Computed values

We ran r2SCAN on an O atom (of a hydroxyl; neighbours Zn at 1.97 Å (which has 4 O), In at 2.15 Å (5 O), Zn at 2.24 Å (4 O); H at 1.005 Å; 1.0 Å from the defect) at interstitial H (charge +1; as a hydroxyl; nearest metals Zn at 2.4 Å, In at 2.5 Å, Zn at 2.6 Å, In at 2.7 Å and Ga at 3.0 Å) in amorphous mixed oxide of indium, gallium and zinc in the atomic proportions 4:2:3 (remark: not checked against measurements; a learned potential made the glass; without the cell's charged background, about 0.2 eV higher per unit of positive charge; with the core hole its sign may differ) and found that its O 1s XPS binding energy shift (initial-state approximation) referenced to the mean of all O sites in the defect-free film is 1.13 eV and its initial-state chemical shift of the O 1s XPS binding energy from the same atom's defect-free value is 1.63 eV.
We ran r2SCAN+rVV10 on Hf₀.₅Zr₀.₅O₂ in the polar orthorhombic Pca2_1 structure with Ga replacing 6.25% and Sc replacing 6.25% of the cations, charge-balanced by vacancies on 3.12% of the O sites (stress-free, one quasi-random Hf14Zr14Ga2Sc2O62 cell, uniform polarization reversal with the polar and spacer layers swapping roles) (remark: a more distorted form of the stress-free polar phase is lower) and found that its mean anion travel with respect to the cation sublattice is 0.472 angstrom and its path-averaged dynamical charge of the anion is -1.95 e.
When Sb_W in free-standing monolayer 2H-WSe₂ is calculated with HSE06, the most positive stable charge state is 1 e and the lowest accessible stable charge state q is -1 e.
When Al lattice-matched in-plane to an Mg(0001) substrate is calculated with r2SCAN+rVV10, the epitaxial strain vs. relaxed fcc (111) of the film material (tension > 0) is 12.6 %.
When Hf(NEtMe)4 adsorbed on bare α-Al2O3(0001) (coverage 0.73 per nm², intact) is calculated with ωB97M-V//r2SCAN+rVV10 (remark: not checked against measurements), the adsorption energy E_ads (negative = exothermic) is -6.41 eV.
When the reaction [ZnBr(H₂O)₅]⁺ (octahedral, singlet) → [ZnBr(H₂O)₄]⁺ (trigonal bipyramidal, singlet) in water (balanced by liquid water) is calculated with LC-ωPBE-D3(BJ)/SMD//B3LYP-D4 with no outer waters (remark: not checked against measurements), the standard Gibbs free energy change at 25 °C is -7.7 kJ/mol.
We ran ωB97X-D3(BJ) on the reactant complex of the gas-phase reaction Si(CH3)3(NHSi(CH3)3) + Si(NH2)(OSiH3)3 → Si(CH3)3(NHSi(OSiH3)3) + Si(CH3)3(NH2) (singlet; second reactant: a molecular model of an amino group on oxide; surface modeled: silicon oxynitride) and found that its r_Si–N (bond cleaved in the reaction) is 1.74 angstrom, its bond order (Mayer) of the Si–N bond broken on going from reactants to products is 1.03, its r_H–N (bond cleaved in the reaction) is 1.01 angstrom, its bond order (Mayer) of the H–N bond broken on going from reactants to products is 0.90, its distance between the Si and N atoms that become bonded in the reaction is 3.86 angstrom and its Si-N Mayer bond order (bond formed by the reaction) is 0.00.
We ran ωB97M-V//ωB97X-D3(BJ) on gaseous RuO2I2⁻ (anion of: diiododioxoruthenium) and found that its ground-state multiplicity is 2.
When the isolated neutral O–Os diatomic system (lowest electronic state found, positive if the Os end is positive) is calculated with scalar-relativistic r2SCAN, the net electric dipole at a pair distance of 0.2 Å is -0.52 D, the net electric dipole at a pair distance of 0.25 Å is -1.03 D, the net electric dipole at a pair distance of 0.3 Å is -0.89 D, the net electric dipole at a pair distance of 0.35 Å is 0.68 D, the net electric dipole at a pair distance of 0.4 Å is 1.32 D and the net electric dipole at a pair distance of 0.45 Å is 1.55 D.
We ran r2SCAN on the (32-53) twin in hcp Ru and found that its radius of the largest interstitial hole, to the nearest nucleus is 2.04 angstrom.
When an O atom (neighbours Ga at 2.04 Å (which has 5 O), In at 2.08 Å (5 O), Zn at 2.17 Å (5 O), In at 2.21 Å (5 O); 3.84 Å from the defect) at an O vacancy holding one H (charge +1; as H on metal; the missing O was bonded to 2 In and 1 Ga; nearest metals Ga at 1.9 Å, In at 2.3 Å, In at 2.6 Å, Zn at 2.8 Å and In at 3.1 Å) in melt-quenched amorphous InGaZnO₄ (quench rate 270 K/ps) is calculated with LAK ΔSCF on r2SCAN geometries (remark: not checked against measurements; a learned potential made the glass; without the cell's charged background, about 0.2 eV higher per unit of positive charge), the core-electron binding energy shift ΔCEBE of O 1s from the O mean in the defect-free film is -0.03 eV.
We ran PBE0-D3(BJ) on the gas-phase reaction Y(iPr-amd)3 + H2O → Y(OH)(iPr-amd)2 + HiPr-amd (iPr-amd: N,N'-diisopropylacetamidinato) (remark: not checked against measurements; the saddle lies below the separated products; the reactants first form a complex; the barrier from the reactants' complex may be much higher) and found that its enthalpy of activation at 298 K (one step, relative to separated reactants) is -50.3 kJ/mol and its activation entropy ΔS‡ at 298 K and 1 bar, elementary step, referenced to the isolated reactants is -172 J/(mol K).
We ran transition-state theory on rev-vdW-DF2//r2SCAN+rVV10 on the reaction MoF6 → MoF5* + F* at a full inhibitor layer of pyridine (bound by pyridine → C5H4N* + ½ H2; 4.7 per nm²) on bare (110) face of tungsten (1.48 nm² cell, gas at 10 Pa) (remark: not checked against measurements; each molecule is taken to wait as the bound ion; from a constrained structure, not a true saddle; other bonds change too; the inhibitors move aside, over an unknown barrier; the top may be a constrained point on the way into the layer; with estimated vibrations) and found that its log10 of the backward rate constant (s⁻¹) at 400 °C is 9.8.
We ran r2SCAN on Cu substituting for Al at the coincidence interface of Al-terminated θ-CuAl2(001) with Ti(0001) (one antisite atom per 1.08 nm², matched at 3:15 surface cells, rotated by 15°, Ti strained by 0.1% and -3.6%) (remark: not checked against measurements; an idealized interface, with no sites tried inside the Ti; the partner has distorted; may not be fully relaxed; the host has moments that may be an artifact; the interface was relaxed in a higher electronic state) and found that its ΔE_seg for the lowest-energy segregation site, bulk CuAl₂ substitutional reference (negative = attractive) is -0.43 eV.
We ran optB86b-vdW on r2SCAN geometries on interstitial copper (Cuᵢ) diffusion in cubic Ta (#229) (remark: the same calculation in r2SCAN missed its lab check) and found that its E_saddle,max − E_sub is 3.03 eV.
When the gas-phase dissociative ionization e⁻ + MoO(Me-amd)2 → MoO(Me-amd) + Me-amd⁺ (rearranged) + 2 e⁻ (Me-amd: N,N'-dimethylacetamidinato) is calculated with PBE0-D3(BJ)//ωB97X-D3(BJ) (remark: not checked against measurements), the E_th (thermochemical, 0 K) is 12.69 eV.